We ran r2SCAN+rVV10 on C₁₉H₁₆N₂O₂S [P1̄, #2] and found that its E_hull is 213 meV/atom, its cohesive energy is 5.14 eV/atom and its crystal density is 1.48 g/cm³.
We ran r2SCAN on Nb₆O₁₃ [C2/m, #12] and found that its average net Bader charge per Nb atom is 2.59 e and its average net Bader charge per O atom is -1.19 e.
When Sc₂PdSi [P2₁/m, #11] is calculated with r2SCAN, the bulk modulus B is 103 GPa.
When MnSc2CrO6 [P21/c] is calculated with r2SCAN+U, the CBM effective mass is 3.70 mₑ.
We ran r2SCAN+U on KTl₂NpF₈ [I4̄m2, #119] and found that its magnetic polarization J is 0.11 T.
We ran r2SCAN on Zr₃Mn₂Au [P4/mmm, #123] and found that its total DOS at the Fermi energy calculated with SOC is 0.70 per eV per atom.
We ran r2SCAN+U on Sc₂VMoO₆ [R3, #146] and found that its bulk modulus B is 201 GPa.
We ran HSE06 on LiPtIO₆ [P3̄1c, #163] and found that its calculated E_g is 3.80 eV.
We ran r2SCAN with spin–orbit coupling on Ba₆N₃IBr₂ [P3̄m1, #164] and found that its VB spin splitting is 0.00 meV, its k-linear spin-splitting coefficient of the valence band is 0.00 eV Å, its magnitude of the conduction-band spin splitting is 0.00 meV and its spin-splitting coefficient α_CB is 0.00 eV Å.
We ran r2SCAN on La₂MnPd₃Ge₄ [P4̄m2, #115] and found that its enthalpy of formation is -0.82 eV/atom.
When Ba₂InTiO₆ [Fm3̄m, #225] is calculated with r2SCAN, the magnetic polarization J is 0.083 T and the spin polarization at E_F is -100 %.
We ran r2SCAN with spin–orbit coupling on SrNb₂V₂O₁₁ [Cm, #8] and found that its VB spin splitting is 0.00 meV, its magnitude of the conduction-band spin splitting is 3 meV and its spin-splitting coefficient α_CB is 0.13 eV Å.